PuSrK2O4 (P2/m) / r2SCAN+U / nearest neighbours (Pu–O): 2.18 Å / nearest neighbours (Sr–O): 2.50 Å / nearest neighbours (K–O): 2.73 Å
ThTlLiSe3 (Cmcm) / r2SCAN+rVV10 / nearest neighbours (Li–Se): 2.52 Å / nearest neighbours (Th–Se): 2.91 Å / nearest neighbours (Tl–Se): 3.29 Å
Au2PdCa4 (R-3m) / r²SCAN / nearest neighbours (Ca–Au): 3.07 Å / nearest neighbours (Ca–Pd): 3.07 Å
Ag3CuCl4 (I-42m) / r2SCAN+rVV10 / nearest neighbours (Cu–Cl): 2.34 Å / nearest neighbours (Ag–Cl): 2.60 Å
C8H12Cl6CuN4S2 (P-1) / r2SCAN+rVV10 / nearest neighbours (N–H): 1.01 Å / nearest neighbours (C–H): 1.08 Å / nearest neighbours (C–N): 1.31 Å / nearest neighbours (C–C): 1.35 Å / nearest neighbours (C–S): 1.73 Å / nearest neighbours (C–Cl): 1.82 Å
Zr6MoIn (R-3) / r²SCAN / nearest neighbours (Zr–Mo): 2.79 Å / nearest neighbours (Zr–In): 3.14 Å
FeCo5 (P-3m1) / r²SCAN / nearest neighbours (Co–Co): 2.42 Å / nearest neighbours (Fe–Co): 2.43 Å
AuCuRbSe2 (Cmme) / r2SCAN+rVV10 / nearest neighbours (Cu–Se): 2.41 Å / nearest neighbours (Au–Se): 2.44 Å / nearest neighbours (Rb–Se): 3.49 Å